Calculated properties

When a-Cu<sub>60</sub>Zr<sub>40</sub> (non-spin-polarized, neighbour cutoff = sum of covalent radii + 0.45 Å) is calculated with r2SCAN meta-GGA (remark: a learned potential made the glass), the average Cu–Cu bond length is 2.60 Å, the average Cu–Zr bond length is 2.87 Å and the average Zr–Zr bond length is 3.35 Å.